## pyrite-type MnS2
optB86b-vdW results
a: 5.499 Å
expt.: a = 6.109 Å (cubic)